Calculated properties

According to r2SCAN ΔSCF on r2SCAN+rVV10 geometries, an O atom (in C3H7O2V; bonded to C and V; accepting an H bond from O) of the adsorbed product of the step O-H* + O-VO(OiPr)2* → (O)2VO(OiPr)* + iPrOH (earlier: VO(OiPr)3 binds at O-H and loses OiPr as iPrOH) on a-SiO2 functionalized with OH at 4.1 groups/nm² (coverage 0.69 × 10¹⁴ cm⁻²) (remark: its lab check passed, but had no case like this; one small patch, and a learned potential made the glass; the surface is metastable, as it has a lower form; the product may have lower forms) has a core-level O 1s binding energy (from the vacuum level of the adsorbate-free surface, calibrated to one measured line) of 537.99 eV, a core-level O 1s binding-energy shift (relative to the substrate's own line) of -0.21 eV, an initial-state part of the O 1s shift (relative to the substrate's own line) of 0.88 eV and a final-state (screening) part of the O 1s shift (relative to the substrate's own line) of -1.09 eV. At the DFT-HSE06 level, a defect pair of an Al dopant on a Ge site and an Al dopant on a Ge site in hexagonal germania (charge -1, spin 1/2, about C1 symmetry, nucleus: O with 1 Ge at 1.70 Å and 1 Al at 1.72 Å, 2.88 Å from the atom with the most spin) shows an isotropic ¹⁷O hyperfine coupling a of -0.47 MHz, an axial ¹⁷O hyperfine coupling b (A∥ = a + 2b) of -5.13 MHz, a quadrupole coupling eQVzz/h of ¹⁷O of -6.17 MHz, a field-gradient asymmetry η of 0.35, a net spin on the atom (in its Voronoi cell) of 0.027 electrons and a net p spin on the atom (in its PAW sphere) of 0.025 electrons. At the r2SCAN+rVV10 level, the ligand transfer O* + SOCl2 → O-SOCl* + Cl*, which hands Cl to a top La atom (originally bonded to 6 O) on hexagonal La2O3(0001) with no adsorbed species (cell area 1.20 nm²) (remark: not checked against measurements; the ligand ends on another atom) shows a reaction energy (from the separated reactants to the product, at the best site found) of -3.06 eV. According to PBEsol on r2SCAN geometries, vacancy-mediated In diffusion in V2AlC (vanadium aluminum carbide) in P6_3/mmc (substitutional on the Al site, paired with V_Al) (remark: not checked against measurements; activation energies built on it missed their lab check) has a migration barrier (within the (001) plane) of 0.78 eV and a top of the highest hop in which the guest moves (above the lowest guest-vacancy pair) of 0.63 eV.